Computed values

Within PW91, SnSeS (space group Imma) (remark: doubtful: it includes the strain energy of another functional's geometry) is found to have an energy of mixing ΔE_mix (reference states: SnS₂ and SnSe₂, both in space group Fd3̄m) of 2.875 meV/atom.